Calculated properties

| compound | system | functional | remark | vertical ionization energy from occupied level 2 (counted from the HOMO, degenerate levels as one) [eV] | vertical ionization energy from occupied level 3 (counted from the HOMO, degenerate levels as one) [eV] | vertical ionization energy from occupied level 4 (counted from the HOMO, degenerate levels as one) [eV] | vertical ionization energy from occupied level 5 (counted from the HOMO, degenerate levels as one) [eV] | vertical ionization energy from occupied level 6 (counted from the HOMO, degenerate levels as one) [eV] | vertical ionization energy from occupied level 7 (counted from the HOMO, degenerate levels as one) [eV] |
|---|---|---|---|---|---|---|---|---|---|
| gaseous AlCl3(SMe2) | name: trichloro(dimethyl sulfide)aluminium | G0W0@ωB97X-D3(BJ)//ωB97X-D3(BJ) | not checked against measurements | 11.1 | 11.5 | 11.8 | 12.1 | 13.0 | 13.5 |
| gaseous GaMe(NH3) | name: ammine(methyl)gallium | G0W0@ωB97X-D3(BJ)//ωB97X-D3(BJ) | not checked against measurements | 10.7 | 13.0 | 13.3 | 17.5 | 21.1 | 24.7 |